First-principles data

DFT (PBE) run on HfPdSi (hafnium palladium silicide) (No. 62), (001) surface plane, 7.5 Å film finished: E_vac − E_F = 3.86 eV
r2SCAN meta-GGA run on MnP-type PdGe (Pnma) finished: density of electronic states g(E) within roughly 0.4 eV on either side of the Fermi level = 0.271 states/eV per atom
PBE+D3(BJ) run on gamma-indium monoselenide finished: V/N = 29.2 A^3/atom
DFT (PBEsol) run on V2H (I41/amd), neutral V vacancy, 24-atom cell finished: mean radial displacement of the defect's first coordination shell (positive outward) = -0.142 Å, largest host-atom relaxation distance = 0.252 Å
PET-MAD-S 1.6 (machine-learned potential) run on NbWSSe3 (No. 156), neutral point defect V_Nb, 24-atom cell, from the pure elements (remark: doubtful: it includes the strain energy of another functional's geometry) finished: formation enthalpy = 5.06 eV
DFT (PBE) run on ordered Ge0.75Si0.25O2 (No. 12), point defect Sb_Si, 1 in 4 (remark: doubtful: it includes the strain energy of another functional's geometry) finished: substitutional energy = 6.11 eV
DFT (PBEsol) run on titania (TiO2) (No. 180), (10-11) surface plane, 3.9 Å film finished: electron affinity χ = 4.75 eV [experimental value: TiO2 (phase not stated): electron affinity = 3.9 eV]
DFT (PBEsol) run on sulphur (S) (No. 154), point defect Sb_S, 1 in 27 (remark: doubtful: it includes the strain energy of another functional's geometry) finished: substitutional energy = 0.68 eV
DFT (PBEsol) run on TiSiC2 (No. 156), (11-20) surface plane, 9.7 Å film finished: electron affinity χ = 3.36 eV
PET-OMAD-S (machine-learned potential) run on TaMoSe4 (tantalum molybdenum selenide) (No. 187), point defect Bi_Se (next to 3 Ta), 1 in 16 (remark: doubtful: it includes the strain energy of another functional's geometry) finished: substitutional energy = 1.91 eV
DFT (PBE) run on L12-ordered NiPd3 finished: density of electronic states g(E) within roughly 0.4 eV on either side of the Fermi level = 1.504 states/eV per atom, near-E_F spin polarization = -43.42 %, highest spin magnetic moment among all atomic sites = 0.825 μ_B
DFT (PBEsol) run on γ-TaNO, (001) surface plane, 19.2 Å film finished: ionization potential = 6.09 eV
DFT-LDA run on ordered NbAs0.5P0.5 (No. 44), (010) surface plane, 6.8 Å film finished: density of electronic states g(E) within roughly 0.2 eV on either side of the Fermi level = 0.644 states/eV per atom
DFT (PBE) run on BN (F-43m), (110) surface, 5.1 Å film finished: ionization potential = 6.46 eV
DFT-LDA run on Ag3Sb (Pmm2), Mg substituting for Ag (site 3 of 3), 1 in 24 finished: density of electronic states g(E) within roughly 0.4 eV on either side of the Fermi level = 0.263 states/eV per atom
DFT (PBEsol) run on α-bismuth(III) oxide, (010) surface plane, 12.1 Å film finished: surface formation energy = 0.38 J m-2
r2SCAN meta-GGA run on molybdenum monoarsenide (MoAs) (No. 194), point defect W_Mo (site 2 of 2), 1 in 16 finished: a-axis lattice constant = 3.348 Å, lattice constant c = 13.32 Å, avg. dopant–NN distance (6 neighbors) = 2.557 Å, ΔV/V (per-atom volumes) = -0.024 %
AM05 run on ordered Cd0.5Hg0.5S (No. 160) finished: theoretical occupied-unoccupied gap = 0.163 eV
PBE+D3 run on ordered GaSe0.875S0.125 (No. 1), neutral point defect H_i, 32-atom cell, from the pure elements (remark: doubtful: it includes the strain energy of another functional's geometry) finished: formation enthalpy = 1.57 eV
RPBE run on sodium sulphide (Na2S) (No. 62), (001) surface plane, 8.3 Å film finished: theoretical E_gap = 1.91 eV
SevenNet-l3i5 (machine-learned potential) run on ordered WGe0.5Si1.5 (No. 38) finished: V/N = 14.1 A^3/atom
DFT (PBEsol) run on L10 NiFe, (110) surface plane, 3.5 Å film finished: surface formation energy = 2.68 J m-2
r2SCAN+D3(BJ) run on intermetallic AgAu11In2Sn2 (No. 139) (remark: doubtful) finished: density of electronic states g(E) within roughly 0.4 eV on either side of the Fermi level = 0.290 states/eV per atom
r2SCAN meta-GGA run on NbSiP (No. 129), neutral point defect V_Si, 24-atom cell, from the pure elements (remark: doubtful: it includes the strain energy of another functional's geometry) finished: formation enthalpy = 1.57 eV
HSE06@PBE run on ST12 germanium, (001) surface plane, 8.8 Å film, hydrogen-capped finished: theoretical E_gap = 2.02 eV
SevenNet-0 (machine-learned potential) run on Li4H8O4BrCl3 (No. 6) finished: V/N = 11.9 A^3/atom
PET-MAD-S 1.6 (machine-learned potential) run on HfTa2Si6 (C222), neutral Ta vacancy, 36-atom cell, from the pure elements finished: formation enthalpy = 4.11 eV
PBE+D3(BJ) run on intermetallic Mg2InSn (No. 65), point defect Pb_Mg, 6.25% Pb (remark: doubtful: the k-mesh, or the interpolation on it, may be too coarse) finished: density of electronic states g(E) within roughly 0.4 eV on either side of the Fermi level = 0.409 states/eV per atom
LDA (VWN) run on alpha-magnesium dichloride, sheet, 2 layers finished: theoretical E_gap = 5.62 eV [experimental value: bulk MgCl2 (R-3m): band gap = 9.2 eV]
MACE-MPA-0 (machine-learned potential) run on intermetallic Fe2CoNi (No. 51) finished: enthalpy of formation = 0.00 eV/atom
PET-OMat-S (machine-learned potential) run on RuNiGe2 (ruthenium nickel germanide) (No. 4) finished: K_0 = 154 GPa
DFT (PBE) run on marcasite-type RuSb2 (Pnnm), neutral Sb vacancy, under -2.4% of biaxial strain in the (001) plane, 24-atom cell finished: theoretical occupied-unoccupied gap = 0.000 eV